| crystal | space group | system | method | calculated band gap [eV] |
|---|---|---|---|---|
| AgAu$_3$ | P$\bar{3}$m1, No. 164 | - | PBEsol | 0.00 |
| AlNbN$_2$Br$_2$ | Pm, No. 6 | two-dimensional structure, 2L | WC | 0.99 |